## Sn(100) grown on InP(110)
r2SCAN+rVV10 results
remark: this method failed a lab check: work of separation
interfacial work of separation: 0.79 J/m²